Simulation summary

Within hybrid DFT (HSE06), the monoclinic SrCu3Ge2(110) surface (space group C2/m) (11.6 Å thick film) is found to have a calculated band gap of 0.0 eV.
the hexagonal MoCo2(10-10) surface (space group P63/mmc) (12.0 Å thick film) was studied in MACE-MPA-0 (machine-learned potential), where its surface energy equals 2.6 J/m².
hexagonal WPt3 (space group P63/mmc) was studied in DFT-PBEsol, where its formation energy equals -0.2 eV per atom.
Within DFT-PBEsol, a slab cut parallel to the (110) plane of ThAu2In (≈12 Å thick, Au → Pd substitution at the outermost Au sites) is found to have a work function of 3.4 eV.
P substituting for Te (site 3 of 6) in Cd4Zn3SeTe6 (space group R3m) (1 in 18) was studied in DFT (r2SCAN), where its lattice constant a equals 4.421 Å, its lattice constant c equals 76.57 Å, its mean distance from the doped site to its 4 nearest neighbours equals 2.444 Å and its change in volume per atom equals -1.730 %.
LaCuW2O8 (space group P-1) was studied in r2SCAN+rVV10, where its calculated widest gap near the Fermi level equals 1.628 eV and its calculated gap between filled and empty levels equals 1.628 eV.
Within DFT-PBEsol, tetragonal Ca3PClI2 (space group P4/mmm) is found to have an elastic Debye temperature of 273.3 K.
rhombohedral Sc2Hf2Co3 (space group R-3m) was studied in DFT-PBEsol, where its density of states within about 0.2 eV of the Fermi level equals 0.578 states/eV per atom, its shear modulus (Hill average) equals 55.61 GPa, its Young's modulus (Hill average) equals 146.1 GPa, its elastic constant C11 equals 196.6 GPa, its elastic constant C12 equals 88.89 GPa and its elastic constant C13 equals 102.8 GPa.
Within hybrid DFT (HSE06), monoclinic Cu2HgGeS3Te (space group Cm) is found to have a volume of 22 Å³ per atom.
the monoclinic CuAu2Te4(001) surface (space group C2/m) (12.1 Å thick film) was studied in DFT (r2SCAN), where its calculated band gap equals 0.0 eV.
A neutral In interstitial in Cr4InGeC2 (space group P-6m2) (32-atom cell, from the pure elements) was studied in rMS-RPBEl (remark: doubtful: it includes the strain energy of another functional's geometry), where its formation energy equals 6.4 eV.
The (001) surface of NbMoSi (space group Pnma) (12.0 Å film) was studied in HSE12s, where its work function equals 4.5 eV.